Calculated properties

Q: What does r2SCAN+rVV10, harmonic give for K$_{6}$HgSe$_{4}$ (space group P6$_{3}$mc)?
A: The r2SCAN rms vibrational amplitude of K per Cartesian direction at 298 K is 0.171 angstrom.